DFT results

We ran RPBE on Pb2RuNbO6 (space group I4/m) and found that its net spin moment is 0.10 Bohr magnetons per atom.
We ran DFT-PBE on cobalt aluminide (space group P2_13, cubic) (remark: without LO-TO splitting) and found that its highest phonon wavenumber at q = 0 (without LO–TO splitting) is 403 1/cm.
We ran MACE-MPA-0 (machine-learned potential) on a 2D sheet of AlBrCuP (ε_biax = -0.5% in plane) and found that its energy difference ΔE with respect to the unstrained lattice is 0.135 meV atom⁻¹ and its mean normal membrane stress (tension positive) is -0.144 N/m.
When BaO6SnZr2 (space group Amm2, orthorhombic) is calculated with DFT-PBE, the hole eff. mass (directional harmonic avg.) is 3.247 m_e.
When a 2D sheet of S5SeSn3 is calculated with HSE06@PBE (remark: doubtful), the EA is 4.85 eV.
We ran DFT-PBEsol on AsCrP (space group C2/m, monoclinic) (+3% [010]/[001] shear strain) and found that its mean nearest-neighbor separation is 2.341 angstrom, its smallest first-neighbour distance of arsenic is 2.442 angstrom and its maximum first-shell bond length around arsenic is 2.800 angstrom.
We ran DFT-PBEsol on BFe2Ni (space group I-4, tetragonal) and found that its volume is 9.1 Å3/atom.
When 1T-SSeSn (+0.5% isotropic strain within the (0001) plane) is calculated with PBE+D3(BJ), the ε_zz (z normal to the (0001) plane) is -0.519 %.
When NbWMo2S8 (space group Cm) (-2.4% uniaxial strain along [010]) is calculated with PBE+D3(BJ) (remark: doubtful: the average over energy may be far from the value at the Fermi level itself, and can even change the other way), the DOS near E_F (about ±0.4 eV) is 0.245 states/eV per atom.
We ran PBE+U on AgCr2O6Y (space group Pmn2_1, orthorhombic) and found that its largest single-site spin moment (m_max) is 2.770 μ_B.
When MoW3S8 (space group Imm2) (+0.8% biaxial strain in the (001) plane) is calculated with PBE+D3(BJ), the maximum first-shell bond length around molybdenum is 2.407 angstrom and the ε_zz (z normal to the (001) plane) is -0.205 %.
We ran DFT-PBEsol on chalcopyrite zinc silicon arsenide (remark: doubtful) and found that its average electron effective mass is 0.34 m_e.